Calculated properties

DFT (r2SCAN) gives orthorhombic Rh2Sr3Ge7 in Cmmm a DOS at the Fermi level of 0.46 per eV per atom.
DFT (r2SCAN) gives Sc3Co4Ga2 in C2/m a DOS at the Fermi level of 0.63 per eV per atom.
DFT (r2SCAN) gives hexagonal ZnCo3YB in P6/mmm a DOS at the Fermi level of 0.60 per eV per atom.
DFT (r2SCAN) gives rhombohedral Al12Mg16Sr in R3m a DOS at the Fermi level of 0.31 per eV per atom.
DFT (r2SCAN) gives hexagonal Sn2Al3RuLa3 in P-62m a DOS at the Fermi level of 0.44 per eV per atom.
DFT (r2SCAN) gives rhombohedral TiAuS2 in R-3m a DOS at the Fermi level of 0.40 per eV per atom.
r2SCAN+rVV10 gives tetragonal BiMgY2 in P4/mmm a DOS at the Fermi level of 0.15 per eV per atom.
DFT (r2SCAN) predicts that hexagonal Ni6Ge2P in P-62m has a DOS at the Fermi level of 0.21 per eV per atom.
DFT (r2SCAN) predicts that cubic Ta2Lu2O7 in Fd-3m has a DOS at the Fermi level of 0.090 per eV per atom.
DFT (r2SCAN) gives monoclinic NiFeSb4 in P2/m a DOS at the Fermi level of 0.24 per eV per atom.
DFT (r2SCAN) predicts that orthorhombic In2Au4Pd in Cmmm has a DOS at the Fermi level of 0.36 per eV per atom.
DFT (r2SCAN) predicts that tetragonal W4VNb3 in P4/mmm has a DOS at the Fermi level of 0.65 per eV per atom.